Computed values

1. ZrPt₂Se₅Te in Cm, No. 8, nanosheet, 2 ML: TASK (remark: doubtful) electron affinity 4.2 eV
2. CsIF(1 1 0) slab in I4/mmm, No. 139, slab thickness = 9.3 Å: PBEsol+D3 electron affinity 3.1 eV
3. Sn₃S₂Se₄ in C2/m, No. 12, nanosheet, number of layers: 1: DFT (LDA) electron affinity 5.4 eV
4. B₂NP(1 1 0) slab in Pmc2₁, No. 26, slab thickness = 7.5 Å: WC electron affinity 4.1 eV
5. BeHg₄Te₅(0 1 0) slab in Cm, No. 8, slab thickness = 8.9 Å: DFT-r2SCAN electron affinity 4.1 eV
6. SnO₂(1 0 0) slab in Pnma, No. 62, slab thickness = 9.2 Å: r2SCAN+D3(BJ) electron affinity 6.4 eV [measured: SnO2 (P42/mnm): electron affinity 4.8 eV]
7. LaCO(0 1 0) slab in C2/m, No. 12, slab thickness = 5.9 Å: optB88-vdW electron affinity 1.7 eV
8. Rb₂LiRhBr₆(11-20) slab in P-3m1, No. 164, slab thickness = 10.9 Å: HISS electron affinity 4.0 eV
9. TeSe2, S substituting for Se in a sheet, 1 in 24: DFT-HSE06 electron affinity 3.6 eV
10. MgHgS2 in Cm, (010) surface, 9.4 Å film: DFT (LDA) (remark: doubtful: the cell's symmetry or starting geometry may have kept it from a lower structure) electron affinity 4.6 eV
11. InBSb₂(11-20) slab in P3m1, No. 156, slab thickness = 8.1 Å: BEEF-vdW electron affinity 4.5 eV
12. ordered Hg₀.₂Zn₀.₈S₀.₄Te₀.₆(0 1 0) slab in Cm, No. 8, slab thickness = 6.2 Å: DFT-PBEsol electron affinity 3.7 eV
13. Rb₂PBr₅(1 0 0) slab in I4mm, No. 107, slab thickness = 7.7 Å: DFT-HSE06 electron affinity 2.8 eV
14. HfSnS4, P substituting for S (next to 1 Hf and 2 Sn) in a sheet, 12.5% P: LAK (remark: doubtful) electron affinity 5.7 eV
15. Cs2NiBr5 in I4mm, (100) surface, 15.0 Å film: vdW-DF-C09 electron affinity 5.3 eV
16. Ga₅NAs₄(1 0 0) slab in Imm2, No. 44, slab thickness = 7.7 Å: DFT-PBEsol electron affinity 4.0 eV
17. In₂GaP₂Sb(0 1 0) slab in Cm, No. 8, slab thickness = 8.4 Å: r2SCAN+SOC electron affinity 3.8 eV
18. orthorhombic CsMnO₄(0 0 1) slab, slab thickness = 7.9 Å: DFT-PBEsol electron affinity 5.0 eV
19. ordered MoSe₁.₆Te₀.₄, neutral missing tellurium atom (site 2 of 2) in a sheet, 30 atoms per supercell: r2SCAN+rVV10 (remark: doubtful) electron affinity 4.5 eV
20. Fr2Na3Br5 in C2/m, (010) surface, 4.7 Å film: DFT-r2SCAN electron affinity 1.1 eV
21. Sb₂STe₂ in Pm, No. 6, nanosheet, number of layers: 1: r2SCAN+D3(BJ) (remark: doubtful) electron affinity 4.5 eV
22. Cd2ZnSSe2 in P3m1, (11-20) surface, 6.2 Å film: DFT-PBEsol electron affinity 4.0 eV
23. CsK2AsO4 in I-42m, (100) surface, 12.7 Å film: DFT-r2SCAN electron affinity 1.7 eV
24. ordered W₀.₅Mo₀.₅SSe in Pmc2₁, No. 26, nanosheet, number of layers: 1: r2SCAN+D3(BJ) electron affinity 4.0 eV
25. LaTlSSe in R3m, (11-20) surface, 6.4 Å film: DFT-PBEsol electron affinity 3.0 eV
26. Cu2CrS4, neutral Cr vacancy in a sheet, 28-atom cell: DFT-PBEsol electron affinity 5.5 eV
27. CsRbCaCl₄(1 0 0) slab in I4mm, No. 107, slab thickness = 8.0 Å: DFT-r2SCAN electron affinity 1.0 eV
28. Mg₂C₃(0 1 0) slab in C2/m, No. 12, slab thickness = 7.0 Å: DFT-HSE06 electron affinity 2.2 eV
29. Cs₂MoOBr₅(1 0 0) slab in I4mm, No. 107, slab thickness = 3.7 Å: DFT-r2SCAN electron affinity 4.2 eV
30. Zn4O3S in I-42m, (100) surface, 11.9 Å film: BLYP electron affinity 3.7 eV
31. ordered PbS₀.₂Se₀.₄Te₀.₄(1 1 0) slab in I4mm, No. 107, slab thickness = 8.8 Å: DFT-HSE06 electron affinity 3.5 eV
32. Cs₂LaAgI₆(10-10) slab in P-3m1, No. 164, slab thickness = 21.7 Å: DFT-HSE06 electron affinity 2.3 eV